At the r2SCAN level, a TaTiSbO6(001) slab [P-1, No. 2] shows an ionization energy of 6.25 eV.

At the r2SCAN level, the (011) surface of CdCrO4 [Cmcm] (no spin) shows an ionization energy of 7.75 eV.

At the r2SCAN level, an AsPO5(010) slab [P2_12_12_1, No. 19] shows an ionization energy of 9.47 eV.

At the r²SCAN+rVV10 level, a Bi2PbS4(100) slab [Pnma, No. 62] shows an ionization energy of 5.33 eV.

According to r2SCAN, the (110) surface of RbCuO [I4/mmm] has an ionization energy of 2.46 eV.

According to r²SCAN+rVV10, the (0001) surface of Ac2CI2 [R-3m] has an ionization energy of 5.20 eV.

At the r²SCAN+rVV10 level, a TiCaO3(01-12) slab [R-3, No. 148] shows an ionization energy of 5.72 eV.

At the r²SCAN+rVV10 level, the (011) surface of Ag2HgSe2 [P21/c] shows an ionization energy of 5.47 eV.

According to r²SCAN+rVV10, a SbTe(0001) slab [P-3m1, No. 164] has an ionization energy of 4.49 eV.